With DFT (r2SCAN), we obtain for CaPtInGa [#36] a volume of 20.8 Å³ per atom. Calculations on Au3Sn2Te2 [#12] with r²SCAN+rVV10 yield a volume of 25.2 Å³ per atom. With DFT (r2SCAN), we obtain for BaPd2Ga3 [#63] a volume of 20.1 Å³ per atom. Calculations on ordered Zr0.5Ti0.5Bi2 [#97] with r²SCAN+rVV10 yield a volume of 25.2 Å³ per atom. With r²SCAN+rVV10, we obtain for Bi3As [Pmm2] a volume of 32.2 Å³ per atom. Calculations on BaIr2Ge2 [#70] with DFT (r2SCAN) yield a volume of 21.7 Å³ per atom. With r²SCAN+U, we obtain for MnGe2F6 [#15] a volume of 15.0 Å³ per atom. With DFT (r2SCAN), we obtain for Li2PaPd5 [#139] a volume of 15.4 Å³ per atom.